DFT results

Within PBEsol, ordered AgAl₀.₅In₀.₅Te₂ in I4̄ is found to have a crystal density of 5.732 g/cm³, a mean nearest-neighbour (NN) spacing of 2.686 Å, a unit-cell edge length a of 6.357 Å, a length of lattice vector c of 12.45 Å, an avg. distance from In to its 4 NNs of 2.807 Å and an avg. distance from Al to its 4 NNs of 2.638 Å.

Within r²SCAN, Zr₂Ni intermetallic in I4/mcm (at 3 GPa) is found to have a DOS within ~0.2 eV of EF of 0.915 states/eV per atom, an orientationally averaged unscreened plasma frequency of 3.296 eV, an in-plane Drude plasma frequency of 3.500 eV, an intraband plasma frequency ωp (E ∥ c) of 2.845 eV, a bulk resistivity × MFP, directional mean of 13.50 10⁻¹⁶ Ω m² and a (ρλ)_ab of 12.52 10⁻¹⁶ Ω m².

GaBPSb in P3m1 (-1.5% uniaxial strain along [0001]) was studied in HSE06@PBE, where its calculated direct gap Eg,dir equals 1.432 eV.

AlB2-type yttrium diboride (-0.75% biaxial strain in the (10-10) plane) was studied in r²SCAN, where its lowest zone-center optical phonon frequency (negative if imaginary) equals 359.1 cm⁻¹, its electron-phonon coupling strength λ equals 0.408 and its electron mean free path (EMFP) at 300 K equals 9.981 nm.